Calculated properties

## KNaAg2C4N4 (P2/m), at 4 GPa
DFT-PBEsol results
theoretical band gap: 2.19 eV

## K2Na2TiTe4 (C222), +1% biaxial strain in the (100) plane
DFT-PBEsol results
elastic strain energy: 0.334 meV per atom
average in-plane stress (tensile positive): 0.135 GPa

## VPtS2Se2 (P3m1)
r2SCAN+D3(BJ) results
volume per atom: 19.7 A^3/atom

## Ba2SrPbTe4 (P2/m)
DFT (r2SCAN) results
remark: without LO-TO splitting
highest Γ-point phonon frequency: 128 cm^-1

## BaCu4P2 (R-3m)
optB88-vdW results
near-Fermi-level density of states (DOS, window half-width ≈ 0.2 eV): 0.231 states/eV per atom

## NbCo2Zn (Fm-3m), +2.4% biaxial strain in the (001) plane, other dimensions held
DFT (r2SCAN) results
softest optical mode frequency at q = 0 (negative if unstable): 186.7 cm^-1

## SrPdCu2 (R-3m)
MACE-MPA-0 (machine-learned potential) results
volume per atom: 21.3 A^3/atom

## GaPSiS (P3m1)
r2SCAN+D3(BJ) results
volume per atom: 21.0 A^3/atom